Simulation summary

According to RPA@r2SCAN, orthorhombic Li-Y compound LiY (Cmmm) (remark: doubtful: it includes the strain energy of another functional's geometry) has a ΔE_mix vs. P63/mmc Li and P63/mmc Y of 135.0 meV/atom.